DFT results

the reaction CH3CCHC* → CH2CCHC* + H* on Rh(100) by harmonic transition-state theory on r2SCAN+rVV10//rev-vdW-DF2 (remark: the same calculation in rev-vdW-DF2 missed its lab check on barriers) => log10 of the forward rate constant in s⁻¹ (200 °C) 7.6, log10 of the forward rate constant in s⁻¹ (300 °C) 8.5, log10 of the forward rate constant in s⁻¹ (400 °C) 9.1, log10 of the backward rate constant in s⁻¹ (300 °C, per site at unit coverages) 4.9
elementary step Ir(acac)3* → Ir(CH3C(O)CC(CH3)O)(acac)2* + H* on Ir(111) with 15.5 Zn nm⁻² preadsorbed, 1.61 nm² cell, acac: acetylacetonate by harmonic transition-state theory on optB88-vdW//rev-vdW-DF2 (remark: the same calculation in rev-vdW-DF2 missed its lab check on clean surfaces' barriers; the barrier may be too high, as the path starts above the reactants' lowest state; may be too fast, as any rise to the separated fragments isn't counted) => log10 of the forward rate constant in s⁻¹ (200 °C) -12.8, log10 of the forward rate constant in s⁻¹ (300 °C) -8.7, log10 of the forward rate constant in s⁻¹ (400 °C) -5.8, log10 of the reaction probability per collision from the gas (300 °C) -21.3
dissociation of adsorbed SiHBr into adsorbed SiH and Br on Mo(321) by harmonic transition-state theory on RPBE//rev-vdW-DF2 (remark: no saddle, as the path falls straight to the products) => log10 of the forward rate constant in s⁻¹ (200 °C) 11.7, log10 of the forward rate constant in s⁻¹ (300 °C) 11.8, log10 of the forward rate constant in s⁻¹ (400 °C) 11.8, log10 of the backward rate constant in s⁻¹ (300 °C, per site at unit coverages) 1.5